1. m-hafnium oxide, Se substituting for O, charge -1, spin 1/2, on the O site with 3 Hf at a mean 2.08 Å, about C1 symmetry, nucleus: Hf with 7 O at 2.05 to 2.27 Å, 5.53 Å from the atom with the most spin: r²SCAN on HSE06 geometries (remark: hardly checked against measurements for such a metal; the orbital term is left out, and may be large; the isotropic part lacks core polarization) ¹⁷⁷Hf Fermi contact hyperfine interaction 10.3 MHz, dipolar ¹⁷⁷Hf hyperfine coupling constant T (A∥ = a_iso + 2T) -0.29 MHz